DFT results

a single Ru adatom on the Cu(111) surface whose outermost layer is one-quarter Ni was studied in r2SCAN+rVV10 (remark: this method missed its lab check on metal adatoms; the added element's arrangement is assumed), where its E$_b$ of the adatom relative to the free atom (negative = bound) equals -3.939 eV.
Within GGA-PBEsol, a zinc adatom on molybdenum (110) (remark: the same calculation in r2SCAN+rVV10 missed its lab check on metal adatoms) is found to have an E$_b$ of the adatom relative to the free atom (negative = bound) of -1.814 eV.